r2SCAN+rVV10 run on bare (100) face of TiN, diethylzinc adsorbed on a full inhibitor layer of butanethiol (bound by BuSH → C4H9S* + ½ H2; 5.6 per nm²), less one molecule per cell,, 1.78 nm² cell (remark: the reference layer relaxed to a lower form) finished: closest Zn···H contact, Zn of the molecule to H of an inhibitor = 2.72 angstrom, precursor Zn height above the top non-hydrogen atom of the undisturbed layer = 1.6 angstrom, Bader net charge of the adsorbate = 0.00 e